Computed values

O vacancy with Mg in place of Hf beside it near the interface of monoclinic HfO2(001) on amorphous SiO2, z = 0.7 Å into m-HfO2, with z = 0 at interface 1 by TASK (remark: one site in one model; one charge is only metastable; the same calculation in HSE06 missed its lab check) → transition level above valence band of monoclinic HfO2 (-1/-2) 5.87 eV